DFT results

formula & case & method & remark & result \\
\hline
α-quartz SiO$_{2}$(0001) with 9.7 geminal silanols per nm², after adding 2.8 HCl per nm² & one impact of a neutral 25 eV Ar atom, incident along the normal, on a line that passes 1.88 Å from Cl 2.1 Å above the top and 0.48 Å from H 0.6 Å above the top, slab at 0 K, depths below the host's highest atom, negative above it & r²SCAN molecular dynamics & the total energy wasn't well conserved; one trajectory, not a mean & E$_{kin}$,slab(t = 39 fs) 4.64 eV; E$_{kin}$,slab(t = 41.3 fs) 6.30 eV; E$_{kin}$,slab(t = 87.5 fs) 9.54 eV; E$_{kin}$,slab(t = 157.7 fs) 9.17 eV; E$_{kin}$,slab(t = 232.4 fs) 7.92 eV; E$_{kin}$,slab(t = 324.6 fs) 7.07 eV \\
bare W(100) surface & one impact of a neutral 25 eV He atom, θ = 0° from the surface normal, impact parameter b = 0.90 Å (W, top layer) and 1.31 Å (W, depth 1.5 Å), T$_{slab}$ = 0 K, depth = 0 at the topmost host atom, negative above & r²SCAN molecular dynamics & one trajectory, not a mean & E$_{kin}$,slab(t = 311.8 fs) 7.64 eV \\
Mo(110) covered by a half-monolayer O adlayer in threefold hollows, (2×1) periodicity & one impact of a neutral 15 eV Ar atom, incident normally, aim point 0.1 Å from the uppermost atom, O, path passing O 1.1 Å above the top at 0.10 Å and Mo at the top at 1.65 Å, slab at 0 K, depth is distance below the host's highest atom, negative above it & r²SCAN molecular dynamics & one trajectory, not a mean & E$_{kin}$,slab(t = 1.3 fs) 0.00 eV; E$_{kin}$,slab(t = 8.9 fs) 0.00 eV; E$_{kin}$,slab(t = 16.7 fs) 0.08 eV; E$_{kin}$,slab(t = 25.7 fs) 2.42 eV; E$_{kin}$,slab(t = 27.9 fs) 3.67 eV; E$_{kin}$,slab(t = 55.3 fs) 9.49 eV \\
bare Si(100) p(2x2) slab with tilted dimers & one impact of a neutral 25 eV Ar atom, 55° from the surface normal, b = 0.80 Å from Si (at the top) and b = 1.31 Å from Si (1.4 Å below top), T$_{slab}$ = 0 K, depth below the uppermost host atom, negative above & r²SCAN molecular dynamics & one trajectory, not a mean & E$_{kin}$,slab(t = 43.6 fs) 12.67 eV; E$_{kin}$,slab(t = 72.8 fs) 7.84 eV; E$_{kin}$,slab(t = 102.1 fs) 4.42 eV; E$_{kin}$,slab(t = 131 fs) 2.85 eV; E$_{kin}$,slab(t = 160.1 fs) 4.46 eV; E$_{kin}$,slab(t = 201.3 fs) 5.42 eV \\
bare TiN(100) & one impact of a neutral 5 eV F atom, incident along the normal, on a line that passes 1.08 Å from N at the top and 1.12 Å from Ti 0.2 Å below the top, slab at 0 K, depths below the host's highest atom, negative above it & r²SCAN molecular dynamics & the total energy wasn't well conserved; one trajectory, not a mean & E$_{kin}$,slab(t = 50.8 fs) 2.61 eV; E$_{kin}$,slab(t = 62 fs) 2.48 eV; E$_{kin}$,slab(t = 86.3 fs) 3.84 eV; E$_{kin}$,slab(t = 122.5 fs) 3.98 eV; E$_{kin}$,slab(t = 228.9 fs) 3.99 eV; E$_{kin}$,slab(t = 304.7 fs) 3.33 eV \\
(0001) surface of β-Si$_{3}$N$_{4}$ bearing 6.0 F and 6.0 NH per nm² & one impact of a neutral 25 eV Ar atom, normal incidence, impact parameters 0.15 Å to H (0.7 Å above the surface) and 0.52 Å to N (0.2 Å below), slab at 0 K, depth measured from the topmost host atom, positive inward & r²SCAN molecular dynamics & one trajectory, not a mean & E$_{kin}$,slab(t = 218.7 fs) 5.97 eV; E$_{kin}$,slab(t = 259.7 fs) 4.57 eV \\
bare monoclinic HfO2(-111) & one impact of a neutral 25 eV Ar atom, incident at 30° from the normal, on a line that passes 0.55 Å from Hf 1.2 Å below the top and 1.68 Å from O 0.6 Å below the top, slab at 0 K, depths below the host's highest atom, negative above it & r²SCAN molecular dynamics & one trajectory, not a mean & E$_{kin}$,slab(t = 37 fs) 9.59 eV; E$_{kin}$,slab(t = 45.6 fs) 9.44 eV; E$_{kin}$,slab(t = 54.2 fs) 7.64 eV; E$_{kin}$,slab(t = 62.7 fs) 6.39 eV; E$_{kin}$,slab(t = 71.1 fs) 5.79 eV; E$_{kin}$,slab(t = 79.6 fs) 5.49 eV \\